Q: What does HSE06 on r2SCAN+rVV10 geometries give for wurtzite ZnO with 25% Mg on the cation sublattice (zero stress, single Zn36Mg12O48 SQS, lowest-energy unconstrained switching path found, 48 f.u. reversed) (remark: not checked against measurements)?
A: The polarization switching barrier is 53.0 meV per formula unit.

Q: What does r²SCAN give for the polar o-phase of ZrO2 (Pca2₁) ((111) film, +3% biaxial strain, lowest-barrier unconstrained switching path found, 32 f.u.) (remark: not checked against measurements)?
A: The polarization switching barrier is 11.7 meV per formula unit.

Task: estimate the r²SCAN result for the polar Pca2₁ phase of Hf0.5Zr0.5O2 with 6.25 cat.% Ca and 12.5 cat.% Nb (no applied stress, Hf13Zr13Nb4Ca2O64 quasirandom supercell (one configuration), homogeneous reversal via polar-spacer layer interchange) (remark: not checked against measurements).
Answer: polarization switching barrier 47.8 meV per formula unit, ΔE between final and initial polarization states, E_final − E_initial, with dopants kept on their original sites 5.2 meV per formula unit and spontaneous polarisation along c, taken as half the switched charge 51.5 μC/cm²

Task: estimate the r²SCAN result for polar orthorhombic ZrO2 (space group 29) with a cation-site C fraction of 6.25% (zero stress, single Zr30C2O64 SQS, homogeneous polarization switching via the tetragonal phase) (remark: not checked against measurements; the tetragonal structure is distorted).
Answer: polarization switching barrier 103.4 meV per formula unit, ΔE between final and initial polarization states, E_final − E_initial, with dopants kept on their original sites -1.0 meV per formula unit and spontaneous polarisation along c, taken as half the switched charge 48.2 μC/cm²